Calculated properties

rev-vdW-DF2 predicts that the band of the Si-O stretch of OH bonded to Si (mixed with the motion of the slab's own bonds; the lower in wavenumber of 2 such; 2 modes per cell) at the reacting site before the step O-HfCl3* + O → O-HfOCl2* + Cl (earlier: HfCl4 binds at O-H and loses Cl as HCl) on α-cristobalite SiO₂(101) with a single-silanol density of 4.9 nm⁻² (1.6 nm² supercell) (remark: such values missed their lab check in r2SCAN+rVV10) has an intensity-weighted mean harmonic frequency of 892 1/cm. HSE06 gives a N substitutional adjacent to a N substitutional in Ge-I (at the measured lattice, charge 0, D3d symmetry, local vibrational mode: the 3rd highest of 3) (remark: the cell may be too small) a harmonic frequency calculated in the 64-atom host supercell with one k-point of 322 1/cm. r2SCAN+rVV10 predicts that the band of the antisymmetric Hf-O stretch of OH bonded to two Hf (3 modes per cell) at the reacting site before the step O-H* + (O)2HfCl2* → (O)3HfCl* + HCl (earlier: HfCl4 binds at O-H and loses Cl as HCl, then the grafted group loses Cl as HCl to another O-H; one surface proton had also moved) on hydroxylated m-HfO₂(001) with 7.6 bridging OH/nm² (1.1 nm² supercell) (remark: such values missed their lab check in r2SCAN+rVV10; less sure, as it couples to atoms that were held) has an intensity-weighted mean harmonic frequency of 540 1/cm and a harmonic frequency with H replaced by D of 500 1/cm. HSE06 at r2SCAN's lattice predicts that the H interstitial in A-La₂O₃ (charge -1, D3d symmetry, local vibrational mode: the 2nd highest of 3) has a harmonic frequency calculated in the 70-atom host supercell with one k-point of 751 1/cm. rev-vdW-DF2 gives the band of the O-H stretch of weakly hydrogen-bonded OH bonded to two Al (mixed with the O-H stretch of hydrogen-bonded OH bonded to two Al; one mode per cell) at the reacting site after the step O-H* + SiH2Cl2 → O-SiH2Cl* + HCl on hydroxylated α-Al₂O₃(0001) (15.3 bridging OH/nm²) (1.4 nm² supercell) (remark: such values missed their lab check in r2SCAN+rVV10; the product may have lower forms) a harmonic vibrational wavenumber ν̃ of 3660 1/cm. rev-vdW-DF2 gives the band of the Si-N stretch of NH2 bonded to Si (mixed with the wag of NH2 bonded to Si; the lower in wavenumber of 2 such; one mode per cell) at the reacting site before the step N-H* + SiMe3(NMe2) → N-SiMe3* + HNMe2 on amorphous Si3N4 with 4.3 NH2 and 4.3 NH per nm² (1.2 nm² cell) (remark: such values missed their lab check in r2SCAN+rVV10; one small patch, and a learned potential made the glass) a harmonic vibrational wavenumber ν̃ of 748 1/cm. r2SCAN gives Al incorporated on the Zn sublattice adjacent to Ag incorporated on the Zn sublattice in B4 ZnO (charge +1, C1 symmetry, local vibrational mode: the 3rd highest of 8) (remark: its lab check passed, but had no case like this) an ω_harm of 679 1/cm. PBEsol gives the band of the symmetric Mo-O stretch of O bonded to Mo (one mode per cell) at the reacting site after the step Si-H* + MoO2Cl2 → Si-MoO2Cl* + HCl on Si(100)-(2×1), with one H on each dimer atom (1.2 nm² cell) (remark: another conformer than in r2SCAN+rVV10; the product may have lower forms) a harmonic vibrational wavenumber ν̃ of 994 1/cm. r2SCAN+rVV10 gives the band of the skeletal bend at W bonded to S and 10 W (mixed with the skeletal bend at S bonded to C and three W; W-S stretch of S bonded to C and three W; one mode per cell) at the reacting site after the step EtSH → SEt* + H* (EtSH dissociates at a bond to H) on bare tungsten (110) substrate (1.1 nm² supercell) (remark: such values missed their lab check in r2SCAN+rVV10; the product may have lower forms) a harmonic vibrational wavenumber ν̃ of 390 1/cm and a harmonic frequency with H replaced by D of 365 1/cm. HSE06 at r2SCAN's lattice gives the H interstitial adjacent to Al incorporated on the Si sublattice in zircon-type ZrSiO₄ (charge 0, C1 symmetry, local vibrational mode: the 2nd highest of 4, a bend or wag of H across its bond to O) (remark: may lie within the host's longitudinal optical band) an ω_harm of 1159 1/cm. PBEsol gives the band of the in-plane vibration of H bonded to three Ru (the higher in wavenumber of 2 such; one mode per cell) at the reacting site after the step Pt(MeCp)Me3 → C9H15Pt* + H* (Pt(MeCp)Me3 dissociates at a C-H bond of the ring's methyl) on Ru(0001), with a quarter layer of O in hcp hollows (2×2) (1.0 nm² cell) (remark: such values missed their lab check in r2SCAN+rVV10; the product may have lower forms) a harmonic vibrational wavenumber ν̃ of 897 1/cm. HSE06 at r2SCAN's lattice gives C incorporated on the O sublattice adjacent to Al incorporated on the Zr sublattice in m-ZrO₂ (charge +2, at a 3-fold site of O, C1 symmetry, local vibrational mode: the 2nd highest of 2, mainly a stretch of O-C) (remark: its lab check passed, but had no case like this) an ω_harm of 1071 1/cm.